| formula | symmetry | method | result |
|---|---|---|---|
| Zr2Ni2IrPtAl2 | P-4m2, no. 115 | r2SCAN | Ir-site Vzz 0.71 ×10²¹ V/m²; Ir quadrupolar asymmetry parameter ηQ 0.77 |
| YPt2GeSi | P4/nmm, no. 129 | r2SCAN | Si-site Vzz -2.08 ×10²¹ V/m² |
| YIrSi2 | Immm, no. 71 | r2SCAN | Ir-site Vzz -17.4 ×10²¹ V/m²; Ir quadrupolar asymmetry parameter ηQ 0.58; magnitude of the Ir quadrupole coupling constant 343 MHz; highest zero-field quadrupole resonance frequency of the Ir nuclei 181 MHz |
| Sr2BiOsO6 | C2/m, no. 12 | r2SCAN | Bi-site Vzz -1.32 ×10²¹ V/m²; Bi quadrupolar asymmetry parameter ηQ 0.69 |
| Sr4AuSb2 | R-3m, no. 166 | r2SCAN+rVV10 | Au-site Vzz -2.66 ×10²¹ V/m²; Au quadrupolar asymmetry parameter ηQ 0.00; magnitude of the Au quadrupole coupling constant 35.1 MHz; highest zero-field quadrupole resonance frequency of the Au nuclei 17.6 MHz |
| BaPt4Si4 | I4/m, no. 87 | r2SCAN | Pt-site Vzz 28.6 ×10²¹ V/m²; Pt quadrupolar asymmetry parameter ηQ 0.10 |
| YPtSi | I41md, no. 109 | r2SCAN | Pt-site Vzz 32.1 ×10²¹ V/m²; Pt quadrupolar asymmetry parameter ηQ 0.15 |
| Tm2Pt | Pnma | r2SCAN | Pt-site Vzz 16.1 ×10²¹ V/m²; Pt quadrupolar asymmetry parameter ηQ 0.55 |
| Sr6IrBi2 | P-62m, no. 189 | r2SCAN+rVV10 | Ir-site Vzz -1.83 ×10²¹ V/m²; Ir quadrupolar asymmetry parameter ηQ 0.00; magnitude of the Ir quadrupole coupling constant 36.1 MHz; highest zero-field quadrupole resonance frequency of the Ir nuclei 18.0 MHz; Bi-site Vzz 0.16 ×10²¹ V/m² |
| SrAgAu2Zn | I-4m2, no. 119 | r2SCAN | Au-site Vzz -21.5 ×10²¹ V/m²; Au quadrupolar asymmetry parameter ηQ 0.15; magnitude of the Au quadrupole coupling constant 284 MHz; highest zero-field quadrupole resonance frequency of the Au nuclei 143 MHz |
| Sc3AuGe3 | C2/m | r2SCAN | Au-site Vzz 12.5 ×10²¹ V/m²; Au quadrupolar asymmetry parameter ηQ 0.25; magnitude of the Au quadrupole coupling constant 165 MHz; highest zero-field quadrupole resonance frequency of the Au nuclei 83.3 MHz |
| FeRh6Ir | P4/mmm, no. 123 | r2SCAN | Ir-site Vzz 5.74 ×10²¹ V/m²; Ir quadrupolar asymmetry parameter ηQ 0.00; magnitude of the Ir quadrupole coupling constant 113 MHz; highest zero-field quadrupole resonance frequency of the Ir nuclei 56.6 MHz |
| MoPd4Pt4 | I4/mmm | r2SCAN | Pt-site Vzz -9.88 ×10²¹ V/m²; Pt quadrupolar asymmetry parameter ηQ 0.26 |
| Pt6AgZn10 | P-31m, no. 162 | r2SCAN | Pt-site Vzz -13.6 ×10²¹ V/m²; Pt quadrupolar asymmetry parameter ηQ 0.01 |
| SrPdAuGa2 | P4/nmm, no. 129 | r2SCAN | Au-site Vzz -2.60 ×10²¹ V/m²; Au quadrupolar asymmetry parameter ηQ 0.00; magnitude of the Au quadrupole coupling constant 34.4 MHz; highest zero-field quadrupole resonance frequency of the Au nuclei 17.2 MHz |
| Ba2Sr2Pt | C2/m, no. 12 | r2SCAN+rVV10 | Pt-site Vzz -3.97 ×10²¹ V/m²; Pt quadrupolar asymmetry parameter ηQ 0.98 |
| Ti3CrIr2 | P4/mmm, no. 123 | r2SCAN | Ir-site Vzz -12.9 ×10²¹ V/m²; Ir quadrupolar asymmetry parameter ηQ 0.00 |
| CaRuIrGe2 | I-4m2, no. 119 | r2SCAN | Ru-site Vzz 2.73 ×10²¹ V/m² |
| Mo12PtGe3 | Pmmm | r2SCAN | Pt-site Vzz 1.41 ×10²¹ V/m²; Pt quadrupolar asymmetry parameter ηQ 0.57 |
| Ba8IrAgAu2 | P2/m, no. 10 | r2SCAN | Au-site Vzz 6.89 ×10²¹ V/m²; Au quadrupolar asymmetry parameter ηQ 0.43; magnitude of the Au quadrupole coupling constant 91.1 MHz; highest zero-field quadrupole resonance frequency of the Au nuclei 46.9 MHz |
| Rh2Au2Zn3 | R-3m, no. 166 | r2SCAN | Au-site Vzz 0.84 ×10²¹ V/m²; Au quadrupolar asymmetry parameter ηQ 0.00; magnitude of the Au quadrupole coupling constant 11.1 MHz; highest zero-field quadrupole resonance frequency of the Au nuclei 5.55 MHz |
| Sr2CaLaPt | P4/mmm, no. 123 | r2SCAN | Pt-site Vzz 35.8 ×10²¹ V/m²; Pt quadrupolar asymmetry parameter ηQ 0.00 |
| K2HgCl4·H2O | Pbam, no. 55 | r2SCAN | Hg-site Vzz -35.5 ×10²¹ V/m²; Hg quadrupolar asymmetry parameter ηQ 0.16; magnitude of the Hg quadrupole coupling constant 332 MHz; highest zero-field quadrupole resonance frequency of the Hg nuclei 167 MHz |
| La4Mg3Al | P4/mmm | r2SCAN | Al-site Vzz -1.31 ×10²¹ V/m²; magnitude of the Al quadrupole coupling constant 4.65 MHz; highest zero-field quadrupole resonance frequency of the Al nuclei 1.40 MHz |